Calculated properties

## unsupported (001) nanosheet comprising 6 cationic layers of antipolar Pbca-Hf0.5Zr0.5O2, indexed on a 10.0 × 5.2 × 5.1 Å cell, Hf and Zr in alternate planes, bare, doped with 2 N for O and 1 O vacancy per 53 Å² cell, dopants in the middle layers
r2SCAN+rVV10 results
remark: not checked against measurements; the doped film is only metastable; includes a lasting rearrangement of the host; includes a rearrangement of a face
solution energy with NH3 consumed and H2O released: 3.113 eV per N
magnitude of the dopant-induced change in the vacuum potential step across the slab: 0.47 eV

## freestanding (101)-oriented tetragonal HfO2 (P42/nmc) thin film with a thickness of 6 cation layers, indexed on a 3.6 × 3.6 × 5.2 Å cell, with 2 H2O taken up on each face, doped with 2 N for O and 1 O vacancy per 45 Å² cell, dopants in the middle layers
PBEsol on r2SCAN+rVV10 geometries results
remark: not checked against measurements
solution energy with NH3 consumed and H2O released: 2.293 eV per N